Calculations on a Cd dopant on a Na site (site 2 of 2) in I6InNa2Y in R3 (1 out of 6) with r2SCAN yield a total spin moment per cell of 1 Bohr magnetons and a largest local spin magnetic moment μ_spin of 0.483 Bohr magnetons.
Calculations on the AgCo2Ru (11-20) surface in P3m1 (7.9 Å thin film) with r2SCAN yield an electron work function of 4.24 eV.